Computed values

| Formula | Space group | System | Theory | Remark | Result |
|---|---|---|---|---|---|
| amorphous InGaZnO4 with 6.9 OH per nm² | - | band of the Ga-O stretch of O bonded to Al, Ga and In (mixed with the Al-O stretch of O bonded to Al, Ga and In; skeletal bend at In bonded to five O; one mode per cell) at the reacting site after the step O-H* + AlMe3 → O-AlMe2* + CH4, 1.2 nm² cell | rev-vdW-DF2 | such values missed their lab check in r2SCAN+rVV10; one small patch, and a learned potential made the glass; the product may have lower forms | ν̃_harm 743 cm⁻¹ |
| gaseous SnCpMe3 | - | name: (cyclopentadienyl)trimethyltin | G0W0@ωB97X-D3(BJ)//ωB97X-D3(BJ) | - | IE of occupied level 1, numbered from the top with degenerate levels merged 8.1 eV |
| gaseous SiHFBrI | - | name: bromofluoroiodosilane | binary-encounter-Bethe (BEB) theory on G0W0 levels//ωB97X-D3(BJ) | not checked against measurements | total electron impact ionisation cross-section at 12 eV 0.652 Å²; total electron impact ionisation cross-section at 15 eV 2.69 Å²; total electron impact ionisation cross-section at 20 eV 5.86 Å²; total electron impact ionisation cross-section at 30 eV 10.0 Å²; total electron impact ionisation cross-section at 50 eV 12.9 Å²; total electron impact ionisation cross-section at 70 eV 13.2 Å² |
| hydroxylated monoclinic ZrO2(-111), with 4.5 bridging OH per nm² | - | W atom (bonded to 6 C) of intact adsorbed W(CO)6, coverage 0.75 per nm² | r²SCAN ΔSCF on r²SCAN+rVV10 geometries | its lab check passed, but had no case like this; its calibration, in a metal, may not carry over; less sure for a transition metal in a compound | BE(W 4f7/2) relative to E$_{vac}$ of the surface prior to adsorption (single-line experimental calibration) 37.48 eV |
| TiAlN$_{2}$ | No. 141 | bound B–vacancy pair, with the vacancy on the N site,, B next to 3 Ti and 3 Al, including the vacancy's formation, B taken from α-rhombohedral B, removed N referred to the pure element | r²SCAN+rVV10 on rescaled r²SCAN geometries | not checked against measurements | E$_{sol}$ (no ZPE) 3.94 eV |
| bare bixbyite Y$_{2}$O$_{3}$(111) surface | - | reaction Y* + 3 CH3SH(g) → Y vacancy holding 3 H + Y(SCH3)3(g) at a top Y atom (originally bonded to 5 O), surface unit cell of 1.94 nm² | rev-vdW-DF2//r²SCAN+rVV10 | r2SCAN+rVV10 missed its lab check on which materials etch | net reaction energy per atom removed 2.44 eV |
| HfO$_{2}$ (polar orthorhombic, No. 29) doped with Si and Sn on 6.25% and 6.25% of the cation sites respectively | - | no applied stress, one quasirandom Hf$_{28}$Si$_{2}$Sn$_{2}$O$_{64}$ supercell, single-domain homogeneous reversal, Pbcm-mediated, O crossing from one side of the cation planes to the other | r²SCAN+rVV10 | this method missed its lab check; the polar phase is strongly distorted; real films switch at far lower fields | E$_{c}$,int from the path's maximum slope, forward direction 21.7 MV/cm; E$_{c}$,int from the path's maximum slope, backward direction 24.4 MV/cm |
| the product complex of the gas-phase reaction Ru(cyclo[CHCHCHCHN])(EtCp) + Si(CH3)(OSiH3)3 → Ru(cyclo[CHCHCHCHN])(CH3) + Si(OSiH3)3(cyclo[C(CH2CH3)CHCHCHCH]) | - | singlet; second reactant: a molecular model of a methyl; surface modeled: a low-k organosilicate | r²SCAN-D4//ωB97X-D3(BJ) | not checked against measurements | ΔH_298 with respect to the isolated reactants 142.6 kJ mol⁻¹ |
| In-Ga-Zn oxide (amorphous, 4:1:1 metal atomic ratio) | - | O atom (bonded to 3 In and 1 Zn at 2.04 to 2.27 Å), defect-free, melt-quenched sample 7 | r²SCAN with semicore states | such values missed their lab check; a learned potential made the glass | ¹⁷O NMR quadrupolar coupling parameter C_Q 1.97 MHz |
| Rh(cyclo[CH$_{2}$CH$_{2}$CHCHCH$_{2}$CHCHCH])(ads) on rhodium (100) | - | - | rev-vdW-DF2 | - | net adsorbate charge (Bader partitioning of the electron density) 0.01 e; work-function difference between the surface with and without the adsorbate, one adsorbate per 1.16 nm² -1.08 eV; wavenumber of the stiffest harmonic adsorbate mode 3014 cm⁻¹ |
| CuAl$_{2}$ | No. 140 | random substitution of aluminum by zinc, Al-site fraction 37%, overall site fraction 24.8/100 | r²SCAN on PBEsol geometries | - | estimated relative weight of Cu states in the Fermi-level PDOS 49 %; estimated relative weight of Al states in the Fermi-level PDOS 26 %; estimated relative weight of Zn states in the Fermi-level PDOS 25 % |
| In-Ga-Zn oxide (amorphous, 1:1:2 metal atomic ratio) | - | Zn atom (bonded to 4 O; 3.64 Å from the defect) at an O vacancy (charge 0; the missing O was bonded to 1 Ga and 2 Zn; nearest metals Zn at 1.6 Å, Ga at 1.6 Å, Zn at 2.1 Å, Zn at 3.3 Å and Ga at 3.3 Å) | LAK on r²SCAN geometries | such values missed their lab check; a learned potential made the glass; includes a lasting rearrangement of the glass | ⁶⁷Zn C_Q 46.5 MHz |
| bare Al(111) substrate | - | ordered monolayer of the sulfonic acid C4H10O3S (R-SO3H → RSO3* + ½ H2, R = butyl), packing density 4.15 molecules/nm², 2 per supercell | BEEF-vdW on rev-vdW-DF2 geometries | this kind of calculation missed its lab check; such changes were mostly too negative; a thicker slab binds a little more weakly | work function shift ΔΦ on coating -0.82 eV |
| Pd diffusion along the Σ5 (310)[001] symmetric tilt grain boundary in fcc Cu | - | - | r2SCAN meta-GGA | this method missed its lab check | E$_{m}$ of the substitutional Pd–Cu vacancy pair along [001] 0.98 eV; E$_{m}$ of the substitutional Pd–Cu vacancy pair along [1$\bar{3}$0] 1.17 eV; energy barrier for Pd interstitial or interstitialcy migration along [001] 1.13 eV; energy barrier for Pd interstitial or interstitialcy migration along [1$\bar{3}$0] 1.24 eV |
| IrAl | Pm-3m | randomly placed F atoms on Ir sites, 6.1 per 100 lattice sites, or 12% of the Ir sites | DFT (PBEsol) | many defects may have changed form on relaxing; not fully relaxed | ρ$_{calc}$ 12.3 g/cm^3; (V − V$_{perfect}$)/V$_{perfect}$ at equal number of lattice sites (uncertainty ≥ 0.5 pp) 0.1 % |
| conversion of HOCl and SiH$_{3}$(GeH$_{3}$) to HCl and SiH$_{3}$(OGeH$_{3}$) in an aqueous medium | - | 1 molar in pure water, molecules treated as undissociated, explicit solvent omitted | DLPNO-CCSD(T)/CBS//B3LYP-D4 plus ωB97M-V/SMD solvation | checked against only a few measurements | Gibbs free energy change for the reaction at 25 °C -343.5 kJ mol⁻¹ |